- Ag3Al6Ga2 (R-3m, No. 166): r²SCAN (remark: doubtful) electronic density of states near the Fermi level (within about 0.4 eV) 0.310 states/eV per atom
- O9ReW2 (Cmmm, No. 65): PBEsol electronic density of states near the Fermi level (within about 0.4 eV) 0.156 states/eV per atom
- Cu4Hf3Si4 (C2/m, No. 12): LDA electronic density of states near the Fermi level (within about 0.4 eV) 0.397 states/eV per atom
- AlB2Ir5Mg2 (P4/mbm, No. 127), neutral interstitial C (C(i)), 40-atom supercell: r²SCAN electronic density of states near the Fermi level (within about 0.4 eV) 0.208 states/eV per atom